When KGaO2 (P-3m1) is calculated with HSE06, the calculated minimum direct band gap is 5.283 eV.

When InAg2BS4 (I-4) is calculated with GAM, the mean atomic volume is 21.5 Å³ per atom.

We ran r2SCAN+D3(BJ)-ATM on Mg3InGaO6 (R3m) and found that its mean atomic volume is 11.7 Å³ per atom.

We ran HSE06 on TiTaC (Pmmn) (in the ZrTiC lattice) and found that its calculated Eg is 0.00 eV.

We ran PBEsol on Na3AuI2 (I4/mmm) and found that its me* is 0.61 m_e.

When ZnScRbCl6 (P312) is calculated with r2SCAN, the maximum zone-centre vibrational frequency of the computational cell is 322.4 cm-1.

When Mo2CrMn3 (R-3m) (+1% biaxial strain in the (0001) plane) is calculated with MACE-MPA-0 (machine-learned potential), the mean atomic volume is 13.0 Å³ per atom.

We ran PET-OMAD-S+D3(BJ) (machine-learned potential) on ordered Mg2Ge0.5Si0.5O4 (P3m1) and found that its second-order elastic constant C44 is 75.97 GPa, its Poisson's ratio νH in the Hill approximation is 0.263, its vL (polycrystal) is 7.704 km/s, its transverse elastic wave velocity in the polycrystal is 4.371 km/s and its Debye temperature derived from elastic moduli is 660.6 K.

We ran r2SCAN on Y4La (I4/m) and found that its DOS near EF (about ±0.2 eV) is 1.627 states/eV per atom, its Drude ħω_p (rms average over x, y and z) is 2.869 eV, its in-plane Drude plasma frequency is 2.582 eV, its free-carrier plasma energy in the c direction is 3.370 eV, its ⟨ρλ⟩ (orientational average) is 16.83 10⁻¹⁶ Ω m² and its (ρλ)_ab is 21.20 10⁻¹⁶ Ω m².

When PdGeS4 (P2/m) (at p = 8 GPa) is calculated with optPBE-vdW (remark: without LO-TO splitting), the highest optical phonon frequency at Γ is 353 cm-1.

When Tl4Cu3AgS4 (I-42m) is calculated with WC (remark: doubtful: it includes the strain energy of another functional's geometry), the E_f is -0.22 eV atom⁻¹.

We ran HSE06 on BaYBS4 (C2/m) and found that its calculated minimum direct band gap is 2.552 eV.

When ordered Ta1.5Nb0.5Cr (P4/mmm) is calculated with SevenNet-0 (machine-learned potential), the K0 is 209 GPa.

We ran PBEsol on YIrCoSi2 (I-4m2) and found that its mean atomic volume is 15.3 Å³ per atom.

When RuAlCl6 (R-3m) (+1% uniaxial strain along [0001]) is calculated with rVV10 (remark: not the ground state), the net magnetic moment μ is 0.00 μB per atom.

When Rh4V3Ta (I4/mmm) is calculated with HSE06, the E_f is -0.49 eV atom⁻¹.